| crystal | symmetry | case | method | remark | result |
|---|---|---|---|---|---|
| freestanding Hf0.5Zr0.5O2 membrane with (100) faces and 6 cation layers, derived from the polar oIII polymorph (Pca2_1) | - | polar axis c, Hf and Zr in alternate planes, 1×2 cell, bare, doped with 2 La for Hf and 1 O vacancy per 51 Å² cell, dopants in the outermost cation layer at the face with the lower vacuum level before doping | one-shot HSE06 on r²SCAN+rVV10 orbitals and geometries | the same calculation in r2SCAN+rVV10 missed its lab check; the doped film is only metastable; the doped film is only metastable with the dopants in the middle | segregation energy E_seg relative to the centre of the film (negative if favourable) -1.234 eV per La |
| beta-Si3N4 | - | Ag_i center, spin-polarized, total moment 1 μB at charge state -2 and 0 μB at charge state -3 | HSE | one charge is never the lowest (negative U); such values missed their lab check | 0 K emission peak width (FWHM) for capture of a VBM hole by the -3 charge state 0.57 eV |
| a-SiO2 slab with 4.1 surface OH per nm² | - | reaction [C6H4N3]* + Mo(CO)6 → [C6H4N3]Mo(CO)5* + CO at a full inhibitor layer of benzotriazole (bound by benzotriazole + OH* → C6H4N3* + H2O; 2.1 per nm²), less one molecule per cell,, surface cell area 1.45 nm², p = 10 Pa | transition-state theory on r²SCAN+rVV10 | not checked against measurements; from a constrained structure, not a true saddle; one patch of a glass that a learned potential made; the reference layer relaxed to a lower form; the slab has a lower form; with estimated vibrations | log₁₀ of the Arrhenius prefactor for the surface reaction starting from the adsorbed state, in s⁻¹, at 250 °C 12.9; lg(k/s⁻¹) for the reaction starting from the adsorbed state, 250 °C -1.1 |
| loss of one H atom from adsorbed C2H4 to the Mo(111) surface, leaving CH2CH* and H* | - | - | harmonic transition-state theory on rev-vdW-DF2 | this method missed its lab check on barriers | log10 of the forward rate coefficient in s⁻¹ at 200 °C 6.7; log10 of the forward rate coefficient in s⁻¹ at 300 °C 7.8; log10 of the forward rate coefficient in s⁻¹ at 400 °C 8.5; log₁₀(k_−1/s⁻¹), reverse step, per site with θ = 1 for each reacting adsorbate, T = 300 °C 6.1; log10 of the probability of reaction per surface impingement from the gas at 300 °C 0.0 |
| AlN(10-10), with one NH2 on each top Al and one H on each top N | - | band of the symmetric C-H stretch of CH3 bonded to Si (3 modes per cell) at the reacting site after the step N-H* + SiMe3(NMe2) → N-SiMe3* + HNMe2, 0.9 nm² cell | r²SCAN+rVV10 | the product may have lower forms | bond length averaged over the stretching bonds 1.095 Å; interatomic force constant along the bond axis, from the Cartesian Hessian 29.8 eV/Å² |
| Cu | Fm-3m | C atoms dispersed at random in the lattice interstices, 2.9 defects per 100 lattice sites | GGA-PBEsol | - | smallest nearest-neighbour separation between carbon atoms 2.82 Å; d_min(C–Cu) 1.88 Å; smallest nearest-neighbour separation between copper atoms 2.44 Å |
| OH adsorbed on the fluorinated m-ZrO2(-111) surface with a surface F density of 18.0 nm⁻² | - | undissociated, 0.75 molecules/nm² | r²SCAN+rVV10 | the surface is metastable, as it has a lower form | shortest bond from adsorbate O to surface Zr 2.27 Å; O-H(ads)···F hydrogen bond length (shortest, H···F) 1.65 Å; maximum change in O–H bond length upon adsorption 0.017 Å |
| fluorinated (-111) surface of monoclinic ZrO2 with 18.0 F atoms per nm² | - | reaction ZrBr2* + F* + SiBr4(g) → ZrBr3* + SiFBr3(g) at a top Zr atom (originally bonded to already come out onto the surface, 6.4 Å from its site, and has 6 F), surface: rebuilt, cell area: 1.33 nm² | r²SCAN+rVV10 | not checked against measurements; a state may be metastable; the surface has many rebuilt forms, and lower ones may exist; the surface is metastable, as it has a lower form | reaction energy of the ligand's uptake -0.31 eV |
| gaseous Se(OH) | - | name: hydroxoselenium | binary-encounter-Bethe (BEB) theory on Hartree-Fock orbitals with an ωB97M-V threshold | not checked against measurements | total electron ionization (EI) cross-section maximum 5.68 Å²; electron energy E_max at peak ionization cross section 70 eV |
| aqueous conversion of [Sn(NH3)(H2O)5]²⁺ (distorted pentagonal pyramidal, singlet) to [Sn(NH3)(H2O)3]²⁺ (seesaw, singlet) | - | water in the balanced reaction taken as liquid | PBE0-D3(BJ)/SMD//B3LYP-D4 with no outer waters | not checked against measurements | Gibbs energy change under standard-state conditions at 25 °C -8.5 kJ mol⁻¹ |
| Si(100)-(2×1):H (one H on each dimer atom) after adsorbing 5.1 HF per nm² | - | removal of one surface atom as SiF3(g), 1.18 nm² surface cell | RPBE//r²SCAN+rVV10 | not checked against measurements; a rebuilt layer, which a real surface needn't reach; an upper bound | removal energy of the most easily removed site found, with surface species providing any ligands 2.29 eV |
| perovskite SmScO3 | - | stress-free, space group Pnma | r²SCAN+rVV10 | not checked against measurements | mean Sm–X distance (X = bonded atom) 2.410 Å; minimum Sm bond distance d_min 2.289 Å; ECN of Sm 6.3; maximum displacement d_max of Sm from its ideal site 0.36 Å; mean Sc–X distance (X = bonded atom) 2.096 Å; minimum Sc bond distance d_min 2.083 Å |
| an O vacancy near the interface of amorphous Al2O3 on β-Ga2O3(-201) | - | 1.1 Å into the β-Ga2O3 from interface 1 | TASK | one site in one model; a metastable level in HSE06; the same calculation in HSE06 missed its lab check | (+2/+1) CTL referenced to the VBM of β-Ga2O3 1.89 eV; (+1/0) CTL referenced to the VBM of β-Ga2O3 1.25 eV |
| elementary step Rh(CH2CHCH2)3* + O* ⟶ Rh(CH2CHCH2)2* + CH2CHCH2O* on O-precovered Rh(111) at 5.1 O per nm² | - | surface cell area 1.57 nm² | RPBE//rev-vdW-DF2 | the barrier may be too high, as the path starts above the reactants' lowest state; the barrier may be too low, as DFT didn't follow the whole path; DFT didn't follow the whole path | energy barrier measured from the isolated adsorbed reactants 1.94 eV |
| decomposition of SiH2F* into SiH2* and F* over the Mo/Si-terminated (110) facet of MoSi2 in its tetragonal phase | - | - | optB88-vdW//rev-vdW-DF2 | the same calculation in rev-vdW-DF2 missed its lab check | barrier height from the adsorbed reactant to the transition state 0.80 eV |
| polar o-ZrO2 with 6.25% of the cations replaced by Ce | - | (111) film with εxx = εyy = -3% in the film plane, one Zr30Ce2O64 SQS supercell, homogeneous reversal via space group Pbcm, O atoms traversing the cation planes | LDA | the same calculation in r2SCAN+rVV10 missed its lab check; real films switch at far lower fields | intrinsic coercive field for forward switching, from the steepest slope of the energy path 13.2 MV/cm; intrinsic coercive field for backward switching, from the steepest slope of the energy path 12.3 MV/cm |
| gas-phase reaction ZrEt4 → ZrEt3 + Et | - | - | a collision-limit estimate on CCSD(T)//PBE0-D3(BJ) | not checked against measurements | log10(k∞,max/s⁻¹) at 200 °C -12.7; log10(k∞,max/s⁻¹) at 300 °C -7.0; log10(k∞,max/s⁻¹) at 400 °C -3.1 |
| reaction Ta((CH3)3CN)(N(CH3)2)3(g) + 3/2 [Al(N(CH3)2)3]2(g) → Al3Ta(s) + CH3C(CH2)CH3(g) + 13/2 HN(CH3)2(g) + 9/2 CH3NCH2(g) + 2 HCN(g) + 3/2 H2(g) | - | - | RPBE//rev-vdW-DF2 | this method missed its lab check, putting depositions too far uphill | reaction energy from total electronic energies 10.00 eV; free energy of reaction, ΔGr, at 200 °C and a partial pressure of 1 bar for each gas -1.08 eV; free energy of reaction, ΔGr, at 300 °C and a partial pressure of 1 bar for each gas -3.16 eV; free energy of reaction, ΔGr, at 400 °C and a partial pressure of 1 bar for each gas -5.23 eV |
| Al3 Ir1 | P6_3/mmc | V_Al center, Al 2b site | PBEsol + defect scattering theory | not checked against measurements; the lattice has imaginary phonons in one or more functionals; may not be converged with the cell's size | orientationally averaged specific residual resistivity (dilute limit) 15.9 μΩ cm per at.% |
| homogeneous gas reaction in which ScBr3 and Si2H6 swap ligands to yield ScHBr2 and SiH3SiH2Br | - | - | collision-limit rate theory on r²SCAN-D4//ωB97X-D3(BJ) | not checked against measurements; no saddle was found, and the real rate may be far lower | upper bound on log10 k_HPL at 100 °C (k in cm³/molecule/s) -28.4; upper bound on log10 k_HPL at 200 °C (k in cm³/molecule/s) -24.0; upper bound on log10 k_HPL at 300 °C (k in cm³/molecule/s) -21.1; upper bound on log10 k_HPL at 400 °C (k in cm³/molecule/s) -19.0 |
| LaCl3(10-10) | - | reaction La(hfac)* + Cl* + Hhfac(g) → La(hfac)2* + HCl(g) at a top La atom (originally bonded to 8 Cl), 1.96 nm² cell | rev-vdW-DF2//r²SCAN+rVV10 | not checked against measurements | reaction energy of the ligand's uptake -0.15 eV |
| amorphous In-Ga-Zn oxide (In:Ga:Zn = 2:1:1) | - | In atom (bonded to 5 O; 3.13 Å from the defect) at interstitial H (charge -1; as a hydroxyl; nearest metals In at 2.5 Å, In at 2.7 Å, Zn at 2.8 Å, Zn at 2.8 Å and In at 2.9 Å) | HSE06 on r²SCAN geometries | such values missed their lab check, which had only other elements; a learned potential made the glass; the structure isn't a minimum in HSE06; metals trap two of the electrons, and in HSE06 such forms are almost never as stable as charge +1; includes a lasting rearrangement of the glass; the sign means little, as η is near 1 | ¹¹⁵In nuclear quadrupole coupling constant (C_Q) -229 MHz |
| IF⁺ → F⁺ + I (gas phase) | - | - | ωB97M-V//ωB97X-D3(BJ) | not checked against measurements | E_diss at 0 K 9.69 eV |
| reaction ZrCl4(NH3)(g) → ZrCl4(g) + NH3(g) | - | - | ωB97M-V//ωB97X-D3(BJ) | not checked against measurements | D_0 0.95 eV |